r²SCAN + spin-orbit coupling run on RbCd(SCN)3 [P21/c] finished: SOC-induced valence-band spin splitting = 0.00 meV, VB spin-splitting coefficient α = 0.00 eV Å, conduction-band spin splitting = 0.00 meV, spin-splitting coefficient α for conduction electrons = 0.00 eV Å
r2SCAN run on Zn₁₅Pd₂Ca₂ [R3̄m] (remark: metallic, and in good metals electrons carry most of the heat) finished: B/G = 1.97, compressional wave velocity = 4.53 km s⁻¹, speed of sound (transverse waves) = 2.49 km s⁻¹, Debye velocity = 2.78 km s⁻¹, θD = 330 K, minimum lattice thermal conductivity = 0.84 W/mK
r2SCAN run on ordered CaZn₂Ge₁.₅Si₀.₅ [P4̄m2] finished: interband contribution to ε2 at 3 eV = 24, interband contribution to ε2 at 5 eV = 6.9
r2SCAN run on Sn₈Ag₃Sr₃ [C2/m] finished: resistivity–mean free path product along the worst axis = 78.8 ×10⁻¹⁶ Ω m²